Relaxed structures from a DFT study of Ga on Si's site near the interface of SiO2 on the polar faces of GaN

They can include metastable forms and reference structures, such as a clean host or a free molecule. Learned potentials proposed many of the starting structures, and made any amorphous part.

A periodic cell (Ga80H6N75O73Si32, net moment 1 μB), relaxed in HSE06:
266
Lattice="11.4786 0 0 -0.4415 11.4701 0 0.483 -0.349 25.1699" pbc="T T T"
N 2.298 8.843 0.447
N 8.421 7.214 0.54
N 9.362 4.188 0.712
N 3.199 5.726 0.74
N 0.095 6.485 0.722
N 5.379 8.011 0.723
N 4.576 11.122 0.652
N 1.877 0.45 0.839
N 6.227 4.881 0.767
N 10.698 9.566 0.826
N 10.294 1.187 0.911
N 7.181 1.929 0.92
N 0.993 3.465 0.856
N 7.698 10.358 0.876
N 4.095 2.721 0.998
Ga 7.993 5.433 1.283
Ga 1.858 7.061 1.275
Ga 10.232 7.738 1.263
Ga 4.052 9.351 1.251
Ga 1.019 10.081 1.319
Ga 6.744 0.123 1.423
Ga 3.697 0.886 1.385
Ga 8.963 2.436 1.445
Ga 11.106 4.742 1.366
Ga 4.974 6.197 1.394
Ga 7.169 8.553 1.354
Ga 0.547 1.697 1.494
Ga 5.863 3.188 1.546
Ga 2.742 3.99 1.458
Ga 9.44 10.889 1.502
N 10.233 7.778 3.249
N 4.075 9.321 3.241
N 11.131 4.726 3.323
N 8.042 5.498 3.269
N 4.968 6.257 3.329
N 1.881 7.049 3.256
N 7.17 8.539 3.299
N 1.007 10.071 3.279
N 6.737 0.125 3.371
N 3.66 0.892 3.353
N 0.569 1.677 3.415
N 8.938 2.441 3.396
N 2.749 3.979 3.385
N 9.404 10.847 3.423
N 5.853 3.194 3.456
Ga 0.103 6.524 3.908
Ga 8.491 7.263 3.946
Ga 5.396 8.05 3.939
Ga 2.33 8.817 3.939
Ga 10.728 9.541 3.95
Ga 1.892 0.377 3.972
Ga 10.275 1.172 4.026
Ga 7.179 1.907 4.024
Ga 4.068 2.684 4.017
Ga 0.981 3.474 4.001
Ga 9.361 4.244 3.969
Ga 6.3 5 3.993
Ga 3.197 5.773 3.958
Ga 7.623 10.317 3.984
Ga 4.528 11.082 3.977
N 1.883 0.382 5.921
N 0.984 3.463 5.93
N 9.36 4.248 5.917
N 6.294 5.005 5.936
N 3.217 5.765 5.9
N 0.115 6.523 5.878
N 8.495 7.277 5.906
N 5.414 8.05 5.905
N 2.339 8.829 5.896
N 10.738 9.556 5.9
N 7.626 10.323 5.934
N 4.535 11.091 5.934
N 10.276 1.165 5.97
N 7.165 1.919 5.956
N 4.067 2.696 5.963
Ga 8.932 2.455 6.54
Ga 11.137 4.733 6.534
Ga 1.894 7.038 6.505
Ga 10.261 7.791 6.538
Ga 9.407 10.82 6.545
Ga 6.747 0.13 6.571
Ga 3.64 0.894 6.559
Ga 0.584 1.674 6.567
Ga 5.849 3.22 6.564
Ga 2.737 3.996 6.559
Ga 8.043 5.51 6.598
Ga 4.973 6.272 6.578
Ga 7.178 8.547 6.575
Ga 4.102 9.311 6.576
Ga 1.004 10.081 6.575
N 1.921 7.044 8.428
N 6.762 0.139 8.523
N 3.64 0.902 8.506
N 0.602 1.67 8.519
N 8.92 2.457 8.464
N 5.841 3.233 8.509
N 2.71 4.012 8.496
N 11.134 4.716 8.476
N 4.983 6.273 8.538
N 10.258 7.798 8.49
N 7.193 8.555 8.536
N 4.124 9.315 8.545
N 1.011 10.092 8.546
N 9.432 10.81 8.492
N 8.025 5.508 8.559
Ga 10.266 1.173 9.009
Ga 0.154 6.52 9
Ga 7.164 1.949 9.125
Ga 4.043 2.731 9.057
Ga 9.367 4.223 9.133
Ga 2.33 8.794 9.13
Ga 4.544 11.132 9.12
Ga 1.903 0.398 9.22
Ga 0.969 3.46 9.188
Ga 6.258 4.99 9.249
Ga 3.208 5.775 9.174
Ga 8.508 7.282 9.197
Ga 5.457 8.027 9.206
Ga 10.744 9.543 9.203
Ga 7.672 10.341 9.161
N 10.236 1.188 10.882
N 3.985 2.766 10.939
N 0.22 6.525 10.864
N 7.132 1.96 11.068
N 9.354 4.214 11.071
N 3.222 5.774 11.093
N 2.375 8.801 11.067
N 7.746 10.372 11.103
N 4.539 11.152 11.1
N 0.893 3.434 11.207
N 8.51 7.271 11.169
N 5.483 8.059 11.222
N 10.792 9.491 11.243
N 1.933 0.414 11.262
N 6.211 4.969 11.269
Ga 4.124 9.346 11.467
Ga 11.102 4.851 11.605
Ga 6.803 0.165 11.689
Ga 3.752 1.05 11.711
Ga 0.436 1.575 11.702
Ga 8.926 2.418 11.653
Ga 5.724 3.123 11.705
Ga 10.347 7.6 11.667
Ga 9.543 10.915 11.662
Ga 2.714 4.006 11.778
Ga 8.019 5.457 11.78
Ga 1.892 7.009 11.774
Ga 7.275 8.624 11.869
Ga 1.104 10.042 11.889
Ga 4.895 6.286 11.969
O 10.627 6.071 13.052
O 11.008 0.369 13.158
O 4.935 2.031 13.163
H 2.736 3.964 13.306
H 1.681 6.962 13.29
O 6.69 -0.17 13.427
O 8.969 1.998 13.415
O 8.199 5.33 13.571
O 1.565 9.782 13.608
O 7.449 8.937 13.657
O 4.688 6.501 13.782
Si 9.865 0.945 14.231
Si 9.624 5.587 14.252
Si 7.134 10.357 14.372
O 8.563 11.114 14.688
Si 4.991 2.406 14.764
O 6.068 3.638 14.857
O 10.186 4.243 14.923
Si 2.402 9.544 14.946
O 3.683 10.553 14.893
O 2.987 8.045 15.1
O 3.509 2.852 15.211
Si 3.862 6.684 15.161
O 9.657 6.796 15.327
O 2.834 5.427 15.362
O 10.595 1.686 15.462
O 5.462 1.186 15.698
O 1.002 3.48 15.698
O 6.198 10.251 15.7
Si 10.912 3.209 15.926
Si 2.535 3.937 15.913
Si 4.817 11.062 15.933
O 7.391 5.835 16.045
Si 6.789 4.31 16.151
O 1.526 9.942 16.224
O 4.783 6.774 16.531
Si 8.537 6.933 16.471
O 7.913 3.287 16.686
O 8.225 8.514 16.671
O 10.482 9.949 16.795
O 5.633 4.424 17.276
Si 0.5 9.784 17.436
O 4.308 10.804 17.449
O 10.352 3.381 17.451
O 2.793 3.875 17.479
Si 9.046 9.667 17.479
O 8.101 10.964 17.677
Si 5.24 5.9 17.838
O 9.091 6.476 17.921
Si 8.83 3.212 18.029
O 0.705 8.371 18.161
O 0.786 11.003 18.488
O 6.555 6.405 18.686
O 8.627 1.821 18.803
Si 2.741 4.723 18.842
O 4.015 5.744 18.866
Si 4.929 -0.153 18.968
Si 8.041 0.333 18.976
O 1.376 5.516 19
O 9.45 9.231 18.994
O 6.448 0.341 19.136
O 8.33 4.348 19.079
Si 8.08 5.953 19.084
O 3.968 1.112 19.25
Ga 0.827 7.137 19.442
O 2.93 3.59 19.959
O 4.124 10.06 19.969
Si 1.172 -0.14 20.068
O 2.527 7.954 20.116
Si 3.158 2.053 20.302
O 8.172 11.093 20.317
O 1.691 1.346 20.429
Si 9.431 10.088 20.375
O 8.481 6.594 20.498
O 10.715 11.046 20.596
O 11.12 7.063 20.773
Si 2.976 9.387 20.876
O 1.691 10.325 20.898
Si 9.665 7.334 21.333
O 9.344 8.925 21.475
O 4.061 2.173 21.629
O 3.223 8.761 22.343
O 5.269 -0.004 22.428
Si 4.837 1.481 22.834
O 9.567 6.754 22.87
O 4.898 4.461 23.536
O 1.134 7.653 23.538
O 5.61 8.955 23.468
O 6.062 2.228 23.587
O 9.782 2.228 23.632
O 11.031 4.603 23.552
O 2.301 5.027 23.586
O 1.094 1.101 23.724
O 8.34 4.403 23.66
O 6.91 6.548 23.695
O 7.76 -0.255 23.836
O 4.221 6.901 23.838
Si 2.348 8.654 23.763
O 1.863 10.21 23.796
Ga 0.74 5.901 23.923
O 8.209 8.63 23.874
O 9.875 10.62 23.855
Ga 5.579 10.696 23.856
O 3.658 1.156 23.965
Ga 6.586 3.997 23.985
Si 8.458 7.048 23.984
Ga 10.829 0.866 24.105
Si 9.774 3.767 24.057
Si 3.747 5.36 24.118
Si 5.685 7.55 24.131
Si 2.34 0.281 24.255
Si 8.408 10.156 24.277
H 1.497 3.078 25.004
H 11.112 9.332 24.981
H 7.626 1.544 25.066
H 4.638 2.385 25.153

A periodic cell (Ga80H6N75O73Si32, charge -1), relaxed in HSE06:
266
Lattice="11.4786 0 0 -0.4415 11.4701 0 0.483 -0.349 25.1699" pbc="T T T"
N 2.307 8.857 0.447
N 8.45 7.203 0.542
N 4.598 11.112 0.63
N 9.378 4.182 0.717
N 3.22 5.734 0.731
N 0.113 6.484 0.714
N 5.406 8.011 0.715
N 6.244 4.881 0.766
N 10.711 9.562 0.841
N 1.894 0.459 0.861
N 10.315 1.187 0.92
N 7.197 1.926 0.919
N 1.01 3.469 0.86
N 7.724 10.353 0.88
N 4.109 2.721 0.979
Ga 4.068 9.348 1.23
Ga 8.011 5.43 1.277
Ga 1.874 7.068 1.254
Ga 10.253 7.733 1.258
Ga 7.195 8.547 1.341
Ga 1.033 10.086 1.316
Ga 6.761 0.114 1.399
Ga 3.721 0.882 1.358
Ga 8.979 2.43 1.443
Ga 2.762 3.997 1.441
Ga 11.124 4.745 1.355
Ga 4.993 6.202 1.382
Ga 0.566 1.703 1.5
Ga 5.877 3.185 1.535
Ga 9.461 10.889 1.505
N 1.898 7.045 3.248
N 4.093 9.316 3.233
N 3.681 0.889 3.341
N 11.148 4.723 3.32
N 8.059 5.492 3.268
N 4.987 6.254 3.324
N 10.251 7.773 3.251
N 7.19 8.533 3.295
N 1.024 10.068 3.284
N 6.755 0.119 3.36
N 0.586 1.676 3.423
N 8.954 2.436 3.398
N 5.869 3.189 3.449
N 2.768 3.976 3.376
N 9.422 10.843 3.429
Ga 3.215 5.77 3.946
Ga 0.122 6.52 3.899
Ga 8.509 7.258 3.941
Ga 5.414 8.047 3.927
Ga 2.349 8.812 3.929
Ga 10.747 9.536 3.947
Ga 1.914 0.374 3.963
Ga 10.293 1.168 4.024
Ga 7.194 1.899 4.014
Ga 4.085 2.678 4.005
Ga 1 3.474 3.994
Ga 9.379 4.239 3.963
Ga 6.316 4.995 3.984
Ga 7.639 10.312 3.974
Ga 4.546 11.077 3.963
N 1.901 0.375 5.917
N 7.18 1.911 5.95
N 1.003 3.458 5.926
N 9.377 4.24 5.915
N 6.31 4.997 5.931
N 3.234 5.757 5.894
N 0.132 6.515 5.874
N 8.511 7.269 5.904
N 5.432 8.043 5.899
N 2.356 8.821 5.892
N 10.754 9.549 5.9
N 7.642 10.315 5.93
N 4.552 11.084 5.926
N 10.293 1.157 5.971
N 4.083 2.688 5.955
Ga 8.947 2.447 6.534
Ga 11.154 4.726 6.528
Ga 1.911 7.03 6.497
Ga 10.277 7.783 6.534
Ga 9.423 10.811 6.54
Ga 6.763 0.122 6.564
Ga 3.658 0.886 6.552
Ga 0.603 1.667 6.56
Ga 5.864 3.212 6.556
Ga 2.755 3.989 6.553
Ga 8.059 5.502 6.592
Ga 4.989 6.265 6.571
Ga 7.194 8.539 6.569
Ga 4.119 9.304 6.567
Ga 1.022 10.074 6.569
N 1.937 7.032 8.422
N 6.776 0.127 8.518
N 3.656 0.891 8.5
N 0.619 1.66 8.514
N 8.934 2.445 8.46
N 5.856 3.222 8.503
N 2.727 4.001 8.493
N 11.151 4.705 8.47
N 4.999 6.263 8.533
N 10.273 7.787 8.487
N 7.207 8.544 8.533
N 4.141 9.304 8.537
N 1.026 10.082 8.542
N 9.447 10.798 8.488
N 8.04 5.498 8.555
Ga 10.282 1.162 9.003
Ga 0.169 6.509 8.996
Ga 7.178 1.937 9.121
Ga 4.06 2.719 9.056
Ga 9.383 4.211 9.125
Ga 2.347 8.783 9.122
Ga 4.558 11.12 9.116
Ga 1.92 0.387 9.218
Ga 0.985 3.449 9.184
Ga 6.273 4.978 9.246
Ga 3.224 5.764 9.171
Ga 8.523 7.271 9.195
Ga 5.47 8.016 9.205
Ga 10.76 9.531 9.201
Ga 7.687 10.33 9.158
N 10.251 1.173 10.876
N 4.002 2.752 10.937
N 0.234 6.511 10.858
N 7.145 1.945 11.064
N 9.37 4.198 11.061
N 3.238 5.759 11.089
N 2.39 8.786 11.057
N 7.761 10.358 11.1
N 4.551 11.138 11.093
N 0.908 3.42 11.203
N 8.524 7.258 11.166
N 5.494 8.045 11.221
N 10.808 9.475 11.241
N 1.949 0.401 11.261
N 6.225 4.953 11.264
Ga 4.135 9.333 11.47
Ga 8.941 2.404 11.648
Ga 11.116 4.837 11.603
Ga 6.816 0.149 11.688
Ga 3.77 1.037 11.721
Ga 0.45 1.56 11.699
Ga 5.738 3.107 11.712
Ga 10.361 7.583 11.669
Ga 9.557 10.9 11.663
Ga 2.73 3.992 11.777
Ga 8.035 5.441 11.775
Ga 1.907 6.996 11.77
Ga 7.286 8.61 11.869
Ga 1.122 10.026 11.89
Ga 4.91 6.268 11.976
O 10.639 6.051 13.046
O 11.012 0.346 13.153
O 4.945 2.002 13.163
H 2.754 3.947 13.303
H 1.693 6.946 13.285
O 8.978 1.978 13.404
O 6.238 11.268 13.418
O 8.222 5.287 13.558
O 1.618 9.762 13.592
O 7.45 8.918 13.655
O 4.715 6.458 13.787
Si 9.868 0.925 14.229
Si 9.639 5.564 14.253
Si 7.125 10.336 14.376
O 8.554 11.101 14.674
Si 5.004 2.374 14.773
O 6.089 3.598 14.85
O 10.212 4.226 14.923
Si 2.407 9.506 14.963
O 3.67 10.537 14.951
O 3.023 8.014 15.078
O 3.52 2.827 15.201
Si 3.883 6.646 15.171
O 9.658 6.783 15.307
O 10.607 1.667 15.448
O 2.847 5.393 15.351
O 5.47 1.156 15.71
O 1.021 3.448 15.7
O 6.192 10.226 15.7
Si 10.931 3.186 15.931
Si 2.553 3.91 15.927
O 7.408 5.802 16.018
Si 4.814 11.036 15.984
Si 6.812 4.277 16.146
O 1.479 9.849 16.208
O 4.795 6.726 16.542
Si 8.544 6.907 16.465
O 7.94 3.256 16.676
O 8.221 8.486 16.655
O 10.45 9.98 16.803
O 5.66 4.385 17.269
Si 0.463 9.69 17.443
O 10.368 3.338 17.452
O 2.827 3.842 17.484
Si 9.026 9.644 17.481
O 4.334 10.777 17.5
O 8.06 10.927 17.685
Si 5.259 5.852 17.856
O 9.099 6.432 17.901
Si 8.844 3.172 18.031
O 0.535 8.258 18.106
O 0.828 10.898 18.492
O 6.583 6.363 18.683
O 8.632 1.782 18.801
Si 2.743 4.695 18.856
O 4.057 5.667 18.891
Si 4.931 -0.214 19.046
Si 8.034 0.296 19
O 1.401 5.513 18.966
O 9.399 9.185 18.99
O 8.349 4.309 19.077
Si 8.112 5.918 19.083
O 6.449 0.315 19.186
O 3.987 1.078 19.293
Ga 1.021 7.196 19.495
O 2.906 3.542 19.962
O 4.137 10.025 20.043
Si 1.206 -0.23 20.071
O 2.551 7.885 20.202
Si 3.136 2.008 20.316
O 8.191 11.063 20.334
O 1.677 1.285 20.411
Si 9.44 10.039 20.369
O 8.524 6.547 20.497
O 10.728 10.988 20.57
O 11.174 7.02 20.752
Si 2.958 9.246 20.884
O 1.713 10.285 20.942
Si 9.733 7.29 21.308
O 9.37 8.876 21.469
O 4.002 2.151 21.677
O 5.396 0.032 22.369
O 3.274 8.939 22.485
Si 4.856 1.458 22.825
O 9.614 6.719 22.864
O 5.744 8.943 23.441
O 4.92 4.468 23.523
O 1.133 7.653 23.544
O 6.045 2.235 23.616
O 9.787 2.214 23.643
O 11.065 4.572 23.57
O 2.325 5.035 23.588
O 8.359 4.384 23.66
O 6.963 6.541 23.701
O 1.129 1.188 23.772
O 4.275 6.903 23.829
Si 2.303 8.707 23.758
Ga 5.615 10.678 23.804
O 7.797 -0.254 23.859
Ga 0.755 5.904 23.891
O 8.301 8.624 23.884
O 1.641 10.2 23.881
O 9.916 10.631 23.865
O 3.714 1.013 23.965
Ga 6.6 4 23.977
Si 8.512 7.041 23.972
Ga 10.863 0.875 24.106
Si 9.792 3.755 24.06
Si 3.775 5.377 24.1
Si 5.732 7.545 24.114
Si 2.324 0.27 24.27
Si 8.45 10.156 24.278
H 1.505 3.065 25.008
H 11.139 9.334 24.996
H 7.646 1.542 25.064
H 4.678 2.39 25.135

A periodic cell (Ga80H6N75O73Si32, charge +1), relaxed in HSE06:
266
Lattice="11.4786 0 0 -0.4415 11.4701 0 0.483 -0.349 25.1699" pbc="T T T"
N 2.296 8.867 0.45
N 8.429 7.224 0.547
N 4.58 11.136 0.647
N 9.364 4.202 0.729
N 3.201 5.748 0.747
N 0.097 6.502 0.727
N 5.385 8.027 0.728
N 6.228 4.899 0.778
N 10.699 9.581 0.84
N 1.881 0.473 0.855
N 10.298 1.202 0.926
N 7.183 1.944 0.928
N 0.995 3.485 0.869
N 7.704 10.37 0.884
N 4.096 2.739 0.997
Ga 4.054 9.367 1.238
Ga 7.994 5.449 1.281
Ga 1.858 7.083 1.264
Ga 10.234 7.753 1.26
Ga 7.175 8.565 1.348
Ga 1.021 10.102 1.316
Ga 6.747 0.134 1.411
Ga 3.704 0.901 1.373
Ga 8.965 2.449 1.447
Ga 11.108 4.761 1.363
Ga 4.976 6.217 1.391
Ga 0.551 1.716 1.497
Ga 5.865 3.203 1.544
Ga 2.746 4.011 1.455
Ga 9.444 10.904 1.505
N 4.079 9.334 3.245
N 11.135 4.741 3.334
N 8.046 5.511 3.28
N 4.971 6.271 3.339
N 1.884 7.064 3.264
N 10.237 7.792 3.259
N 7.175 8.551 3.304
N 1.011 10.086 3.288
N 6.741 0.138 3.371
N 3.665 0.907 3.355
N 0.572 1.693 3.428
N 8.942 2.454 3.407
N 2.753 3.994 3.394
N 9.408 10.86 3.433
N 5.856 3.208 3.462
Ga 0.106 6.54 3.902
Ga 8.494 7.277 3.944
Ga 5.4 8.066 3.932
Ga 2.334 8.832 3.933
Ga 10.732 9.555 3.947
Ga 1.898 0.391 3.967
Ga 10.278 1.184 4.026
Ga 7.182 1.917 4.019
Ga 4.072 2.696 4.011
Ga 0.985 3.49 3.998
Ga 9.365 4.257 3.967
Ga 6.303 5.014 3.99
Ga 3.199 5.789 3.952
Ga 7.626 10.33 3.978
Ga 4.533 11.095 3.968
N 1.889 0.394 5.927
N 0.992 3.475 5.942
N 9.368 4.258 5.928
N 6.299 5.016 5.945
N 3.221 5.776 5.913
N 0.121 6.533 5.89
N 8.501 7.287 5.913
N 5.42 8.06 5.912
N 2.344 8.839 5.906
N 10.743 9.567 5.907
N 7.631 10.333 5.936
N 4.541 11.102 5.936
N 10.283 1.175 5.978
N 7.171 1.929 5.959
N 4.073 2.707 5.969
Ga 8.938 2.463 6.538
Ga 2.747 4.004 6.549
Ga 11.143 4.745 6.528
Ga 1.896 7.052 6.496
Ga 10.264 7.804 6.534
Ga 9.41 10.83 6.542
Ga 6.754 0.139 6.567
Ga 3.647 0.902 6.553
Ga 0.589 1.682 6.564
Ga 5.858 3.229 6.558
Ga 8.05 5.522 6.596
Ga 4.98 6.285 6.572
Ga 7.185 8.559 6.572
Ga 4.109 9.324 6.569
Ga 1.008 10.095 6.571
N 1.925 7.053 8.445
N 6.769 0.145 8.522
N 3.646 0.909 8.509
N 0.61 1.679 8.527
N 8.928 2.464 8.467
N 5.848 3.238 8.512
N 2.717 4.018 8.512
N 11.144 4.725 8.49
N 10.264 7.806 8.497
N 7.199 8.562 8.539
N 4.132 9.323 8.548
N 9.438 10.818 8.494
N 8.032 5.516 8.564
N 4.986 6.278 8.553
N 1.016 10.104 8.552
Ga 10.27 1.178 9.01
Ga 4.059 2.729 9.046
Ga 0.15 6.532 8.992
Ga 7.173 1.951 9.123
Ga 9.37 4.227 9.132
Ga 3.212 5.781 9.145
Ga 2.34 8.817 9.117
Ga 4.555 11.14 9.117
Ga 1.91 0.408 9.226
Ga 0.972 3.461 9.183
Ga 6.269 4.992 9.249
Ga 8.511 7.291 9.198
Ga 5.465 8.039 9.208
Ga 10.747 9.555 9.203
Ga 7.678 10.348 9.161
N 10.246 1.194 10.884
N 3.996 2.77 10.939
N 0.229 6.535 10.873
N 7.141 1.963 11.066
N 9.369 4.217 11.07
N 3.23 5.778 11.118
N 2.387 8.818 11.07
N 7.753 10.375 11.105
N 4.548 11.159 11.093
N 0.907 3.441 11.24
N 8.518 7.275 11.171
N 5.489 8.061 11.224
N 10.797 9.497 11.245
N 1.944 0.424 11.274
N 6.221 4.969 11.268
Ga 4.144 9.36 11.477
Ga 11.102 4.856 11.625
Ga 6.813 0.169 11.695
Ga 3.768 1.047 11.727
Ga 0.435 1.565 11.726
Ga 8.934 2.421 11.657
Ga 5.745 3.122 11.713
Ga 2.73 3.996 11.727
Ga 1.901 7.041 11.707
Ga 10.343 7.617 11.679
Ga 9.543 10.921 11.669
Ga 8.032 5.46 11.777
Ga 7.282 8.63 11.875
Ga 1.099 10.059 11.896
Ga 4.938 6.294 11.98
O 4.942 2.008 13.146
O 10.655 6.08 13.064
O 11.007 0.371 13.162
H 2.811 4.001 13.29
H 1.717 6.979 13.266
O 8.957 1.985 13.41
O 6.222 11.272 13.422
O 8.223 5.31 13.557
O 1.54 9.753 13.607
O 7.431 8.919 13.661
O 4.718 6.473 13.783
Si 9.849 0.935 14.237
Si 9.634 5.58 14.261
Si 7.112 10.34 14.379
O 8.547 11.098 14.665
Si 4.981 2.38 14.757
O 6.054 3.61 14.851
O 10.205 4.233 14.913
Si 2.377 9.503 14.947
O 3.662 10.501 14.91
O 2.949 7.985 15.021
O 3.475 2.836 15.129
Si 3.849 6.64 15.14
O 2.796 5.38 15.238
O 9.645 6.791 15.323
O 10.572 1.672 15.467
O 5.411 1.156 15.695
O 0.992 3.436 15.703
O 6.177 10.239 15.702
Si 10.896 3.192 15.939
Si 2.518 3.911 15.882
O 7.37 5.824 16.012
Si 4.786 11.029 15.96
Si 6.785 4.293 16.145
O 1.496 9.853 16.226
O 4.713 6.71 16.534
Si 8.514 6.92 16.465
O 7.918 3.276 16.666
O 8.199 8.501 16.651
O 10.447 9.951 16.785
O 5.636 4.398 17.271
O 2.845 3.904 17.426
Si 0.454 9.727 17.436
O 10.338 3.364 17.457
Si 9.01 9.652 17.475
O 4.284 10.768 17.468
O 8.069 10.951 17.667
Si 5.225 5.86 17.856
O 9.066 6.451 17.904
Si 8.81 3.193 18.031
O 0.553 8.289 18.125
O 0.793 10.923 18.494
O 6.545 6.392 18.669
O 8.597 1.801 18.795
Si 2.724 4.702 18.828
O 1.368 5.505 18.934
O 4.026 5.686 18.902
Si 4.905 -0.208 19.006
Si 8.014 0.31 18.979
O 9.407 9.206 18.983
O 6.424 0.308 19.138
O 8.304 4.33 19.072
Si 8.07 5.937 19.082
O 3.957 1.077 19.261
Ga 0.939 7.15 19.501
O 2.863 3.529 19.908
O 4.107 10.031 20.012
Si 1.167 -0.209 20.08
O 2.505 7.915 20.111
Si 3.132 2.01 20.3
O 8.154 11.07 20.316
O 1.678 1.282 20.44
Si 9.41 10.059 20.367
O 8.479 6.57 20.495
O 10.693 11.017 20.576
O 11.128 7.02 20.759
Si 2.936 9.267 20.851
O 1.666 10.259 20.914
Si 9.683 7.305 21.317
O 9.342 8.895 21.465
O 4.024 2.184 21.636
O 5.318 0.034 22.402
O 3.24 8.85 22.411
Si 4.835 1.496 22.823
O 9.577 6.741 22.867
O 4.895 4.472 23.546
O 5.663 8.968 23.469
O 6.048 2.251 23.594
O 11.043 4.597 23.575
O 2.302 5.048 23.597
O 1.116 7.673 23.55
O 9.763 2.235 23.658
O 8.343 4.418 23.679
O 6.925 6.557 23.705
O 1.1 1.17 23.762
O 4.242 6.914 23.842
Si 2.314 8.697 23.757
O 1.751 10.227 23.836
Ga 5.591 10.71 23.83
O 7.773 -0.238 23.856
Ga 0.736 5.92 23.908
O 8.246 8.639 23.883
O 9.891 10.638 23.87
O 3.676 1.119 23.965
Ga 6.586 4.018 23.98
Si 8.475 7.055 23.979
Ga 10.835 0.886 24.106
Si 9.774 3.776 24.069
Si 3.75 5.384 24.117
Si 5.7 7.563 24.128
Si 2.325 0.3 24.263
Si 8.422 10.168 24.281
H 1.494 3.092 25.016
H 11.117 9.35 24.994
H 7.634 1.562 25.073
H 4.648 2.408 25.152
